[DFT (r2SCAN)] Ru4CuGa5 (space group P4/mmm, #123): calculated density = 10.10 g cm⁻³, mean nearest-neighbour distance = 2.574 Å, lattice parameter a = 3.038 Å, c-axis lattice parameter = 14.55 Å, average distance from the Cu site to its 14 nearest neighbors = 2.749 Å
[rVV10] C11H20N2Se3 (space group P1, #1): calculated density = 1.859 g cm⁻³, mean nearest-neighbour distance = 1.194 Å, lattice parameter a = 6.229 Å, b lattice parameter = 7.860 Å, c-axis lattice parameter = 8.274 Å, mean distance between the Se site and its first-shell neighbors = 1.838 Å
[DFT-PBEsol] SnSi2 (space group P6/mmm, #191): calculated density = 5.013 g cm⁻³, mean nearest-neighbour distance = 2.651 Å, lattice parameter a = 4.223 Å, c-axis lattice parameter = 3.751 Å, shortest interatomic distance involving Sn = 3.076 Å
[rev-vdW-DF2] TaNb2S3Se3 (space group Cm): calculated density = 6.243 g cm⁻³, mean nearest-neighbour distance = 2.511 Å, lattice parameter a = 12.65 Å, b lattice parameter = 3.386 Å, c-axis lattice parameter = 9.993 Å, lattice angle β of the conventional cell = 119.6 °
[DFT (r2SCAN)] TaWRhNi5 (space group Amm2): calculated density = 12.89 g cm⁻³, mean nearest-neighbour distance = 2.525 Å, lattice parameter a = 4.278 Å, b lattice parameter = 5.144 Å, c-axis lattice parameter = 8.908 Å, average distance from the Rh site to its 12 nearest neighbors = 2.598 Å
[DFT-PBEsol] Lu2CuO4 (space group I4/mmm): calculated density = 9.785 g cm⁻³, mean nearest-neighbour distance = 2.063 Å, lattice parameter a = 3.783 Å, c-axis lattice parameter = 11.32 Å, average distance from the Lu site to its 4 nearest neighbors = 2.192 Å
[DFT (r2SCAN)] K2TaBr6 (space group Fm-3m, #225), uniaxial strain ε = +2.4% along [110]: calculated density = 4.218 g cm⁻³, mean nearest-neighbour distance = 2.811 Å, shortest K–neighbor distance in the first coordination shell = 3.690 Å, distance from K to its farthest first-shell neighbor = 3.795 Å, average transverse strain = -0.683 %
[r2SCAN+D3(BJ)] ZrNbSnS6 (space group P-31c, #163): calculated density = 4.120 g cm⁻³, mean nearest-neighbour distance = 2.501 Å, lattice parameter a = 6.321 Å, c-axis lattice parameter = 11.54 Å, average distance from the Zr site to its 6 nearest neighbors = 2.566 Å
[hybrid DFT (HSE06)] Ag2ZnSiS2Te2 (space group Cm, #8): calculated density = 5.184 g cm⁻³, mean nearest-neighbour distance = 2.375 Å, lattice parameter a = 12.51 Å, b lattice parameter = 8.033 Å, c-axis lattice parameter = 8.015 Å, lattice angle β of the conventional cell = 90.88 °
[DFT-PBEsol] Hf2Co6B (space group Fm-3m, #225), biaxially strained by -1.5% in the (001) plane: calculated density = 11.89 g cm⁻³, mean nearest-neighbour distance = 2.076 Å, shortest B–neighbor distance in the first coordination shell = 1.921 Å, distance from B to its farthest first-shell neighbor = 1.950 Å, perpendicular strain ε⊥ along the (001) normal = 1.407 %
[hybrid DFT (HSE06)] magnesium orthogermanate (space group I4/mmm, #139): calculated density = 4.305 g cm⁻³, mean nearest-neighbour distance = 1.854 Å, lattice parameter a = 3.670 Å, c-axis lattice parameter = 10.61 Å, average distance from the Mg site to its 9 nearest neighbors = 2.444 Å [observed: Mg2GeO4 (olivine, Pnma): density 4.04 g/cm³]
[DFT-PBEsol] CsKHgPb (space group Ama2): calculated density = 5.750 g cm⁻³, mean nearest-neighbour distance = 3.333 Å, lattice parameter a = 6.966 Å, b lattice parameter = 8.435 Å, c-axis lattice parameter = 11.40 Å, average distance from the Hg site to its 2 nearest neighbors = 2.854 Å
[DFT-PBEsol] Ni2CuAl (space group P4/mmm, #123): calculated density = 7.734 g cm⁻³, mean nearest-neighbour distance = 2.477 Å, lattice parameter a = 3.652 Å, c-axis lattice parameter = 3.346 Å, average distance from the Ni site to its 8 nearest neighbors = 2.477 Å
[hybrid DFT (HSE06)] BeSe2 (space group Pnnm, #58): calculated density = 5.284 g cm⁻³, mean nearest-neighbour distance = 2.383 Å, lattice parameter a = 4.866 Å, b lattice parameter = 5.883 Å, c-axis lattice parameter = 3.665 Å, average distance from the Be site to its 6 nearest neighbors = 2.452 Å
[hybrid DFT (HSE06)] MgCd2Zn2O5 (space group Cc, #9): calculated density = 5.629 g cm⁻³, mean nearest-neighbour distance = 2.017 Å, lattice parameter a = 5.868 Å, b lattice parameter = 16.90 Å, c-axis lattice parameter = 5.791 Å, lattice angle β of the conventional cell = 109.1 °
[DFT-PBEsol] NiS2O7 (space group P-1, #2): calculated density = 3.025 g cm⁻³, mean nearest-neighbour distance = 1.527 Å, lattice parameter a = 4.820 Å, b lattice parameter = 6.799 Å, c-axis lattice parameter = 8.140 Å, average distance from the Ni site to its 6 nearest neighbors = 2.019 Å
[DFT (r2SCAN)] HfCu4Cd (space group F-43m, #216): calculated density = 10.70 g cm⁻³, mean nearest-neighbour distance = 2.605 Å, lattice parameter a = 6.968 Å, average distance from the Hf site to its 16 nearest neighbors = 2.921 Å
[DFT-PBEsol] RuNiPtGa (space group F-43m, #216): calculated density = 13.16 g cm⁻³, mean nearest-neighbour distance = 2.591 Å, lattice parameter a = 5.983 Å, average distance from the Ga site to its 8 nearest neighbors = 2.591 Å
[DFT (r2SCAN)] SrLaN (space group P4/nmm): calculated density = 4.342 g cm⁻³, mean nearest-neighbour distance = 2.900 Å, lattice parameter a = 4.589 Å, c-axis lattice parameter = 8.734 Å, average distance from the Sr site to its 9 nearest neighbors = 3.865 Å
[hybrid DFT (HSE06)] ScPb2TaO6 (space group P4/mcc, #124): calculated density = 9.137 g cm⁻³, mean nearest-neighbour distance = 2.124 Å, lattice parameter a = 5.724 Å, c-axis lattice parameter = 8.168 Å
[DFT-PBEsol] Pb2IrBiO6 (space group R-3): calculated density = 10.57 g cm⁻³, mean nearest-neighbour distance = 2.112 Å, lattice parameter a = 6.036 Å, c-axis lattice parameter = 13.62 Å, average distance from the Pb site to its 5 nearest neighbors = 2.512 Å
[DFT (r2SCAN)] CaCrF6 (space group R-3, #148): calculated density = 2.988 g cm⁻³, mean nearest-neighbour distance = 1.879 Å
[DFT-PBEsol] CoNiAg (space group P3m1): calculated density = 9.875 g cm⁻³, mean nearest-neighbour distance = 2.466 Å, lattice parameter a = 2.623 Å, c-axis lattice parameter = 6.362 Å, average distance from the Ag site to its 12 nearest neighbors = 2.671 Å
[DFT (r2SCAN)] CaMgGa4 (space group P6/mmm, #191): calculated density = 4.807 g cm⁻³, mean nearest-neighbour distance = 2.767 Å, lattice parameter a = 4.498 Å, c-axis lattice parameter = 6.767 Å, average distance from the Ca site to its 14 nearest neighbors = 3.263 Å